Computed values

When K3Mn2O8 (R-3m) is calculated with r2SCAN (remark: the magnetic order is undecided), the largest atomic moment is 0.42 μB, the magnetisation is 0.06 T and the lead of parallel spins over the best other order is 3 meV per magnetic atom. We ran r2SCAN+D4 on ZrTiTe4 (P2/m) and found that its bulk modulus is 26 GPa. When SrGa<sub>2</sub>As<sub>2</sub> (P2/m) is calculated with r2SCAN, the energy of formation is -0.79 eV/atom. We ran r2SCAN on Y<sub>2</sub>MgS<sub>4</sub> (Pnma) and found that its energy of formation is -2.18 eV/atom. When the (1 0 0) facet of KInTe<sub>2</sub> (I4/mcm) is calculated with r2SCAN, the surface energy is 0.19 J/m2. When Ru<sub>3</sub>Os (P6<sub>3</sub>/mmc) is calculated with r2SCAN, the volume is 13.6 Å³/atom. We ran r2SCAN+rVV10 on Ga<sub>4</sub>SnAs<sub>2</sub>Te (I-42m) and found that its net moment is 0.00 μB/atom. When the (1 0 1) facet of Li<sub>2</sub>Mg<sub>2</sub>Ag<sub>5</sub> (P-1) is calculated with r2SCAN, the surface energy is 0.87 J/m2. We ran G0W0 with spin-orbit coupling on Ga<sub>7</sub>AlSe<sub>20</sub> (Cm) and found that its calculated band gap is 1.89 eV. We ran the study of a defect (r2SCAN, against HSE06's band edges) on Ca in an interstitial position in HgGa<sub>4</sub>Sb<sub>4</sub>Te (R3m) and found that its defect's formation energy in mid-gap, under the growth that favours it is 1.86 eV and its interstitial's formation energy in mid-gap, from its element is -1.57 eV. We ran r2SCAN on the (01-12) facet of Sc<sub>8</sub>Al<sub>7</sub>CrF<sub>48</sub> (R-3) and found that its surface energy is 0.80 J/m2. We ran r2SCAN on F in an interstitial position in La<sub>2</sub>MgRuO<sub>6</sub> (R-3) and found that its binding energy of one added F atom is 1.65 eV, its volume that one added F atom takes up is 14.6 Å³ and its change of the cell's net moment with one F atom added is 1 μB.